Computed values

We ran r²SCAN+rVV10 on the cubic TiW(100) [bcc (100)]/cubic magnesium oxide (100) interface and found that its smallest cross-interface atomic separation is 2.10 Å and its interface dipole potential step ΔV is 2.36 eV.
We ran r²SCAN+rVV10 with HSE06 band edges on monolayer Sb2Te3 on In(001) (remark: this method failed a lab check: a barrier's change between two contacts, against spectra) and found that its Schottky barrier Φ_n is -0.228 eV and its Schottky barrier Φ_p is 0.962 eV.
We ran r²SCAN+rVV10 on the tetragonal V3S(110)/tetragonal TiAlN2(110) [rock salt (100)] interface and found that its work of separation is 2.05 J m-2, its smallest cross-interface atomic separation is 2.04 Å and its CPD is 1.14 eV.
When the orthorhombic yttrium scandate (001)/tetragonal bismuth oxyiodide (001) interface is calculated with r²SCAN+rVV10, the work of separation is 0.34 J m-2, the smallest cross-interface atomic separation is 3.29 Å and the interface dipole potential step ΔV is 0.30 eV.
We ran r²SCAN on a crystalline W3ZrN4 gate on a-Al2O3, interfacial oxygen 4.5 nm⁻² (remark: a learned potential made the glass) and found that its separated-electrode WF is 5.552 eV.
We ran r²SCAN+rVV10 on the rhombohedral RbNdO2(0001)/rhombohedral bismuth selenide (0001) interface and found that its work of separation is 0.36 J m-2, its smallest cross-interface atomic separation is 3.50 Å and its interface dipole potential step ΔV is -2.93 eV.
When the cubic cadmium selenide (110)/tetragonal InGaSb2(112) [zincblende (110)] interface, coincidence cell 2 is calculated with r²SCAN+rVV10, the work of separation is 1.02 J m-2, the min. cross-interface atomic distance is 2.51 Å and the interfacial dipole shift is 0.26 eV.
We ran r²SCAN+rVV10 with HSE06 band edges on cubic cobalt aluminide (110)/cubic scandium oxide (110) (remark: this method failed a lab check: a barrier's change between two metals on one substrate) and found that its Schottky barrier Φ_n is 1.62 eV and its Schottky barrier Φ_p is 4.06 eV.